Computed values

We ran PBEsol on rescaled r2SCAN geometries on a free-standing wire, 0.81 nm across and running along [110], of ZrN in No. 225 (modeled as a periodic Zr7N7 cell of 14 atoms) (remark: this method missed its lab check on elements' work functions) and found that its electron work function is 3.49 eV.
We ran PBEsol on rescaled r2SCAN geometries on a freestanding 1.07 nm thick membrane with (111) surface orientation, made of NiAl in No. 221 (13 atomic layers, Al-terminated on both sides, ordered O adlayer of 7.1 atoms/nm² on the top surface) (remark: this method missed its lab check on elements' work functions) and found that its (Φ_top + Φ_bottom)/2 is 4.09 eV.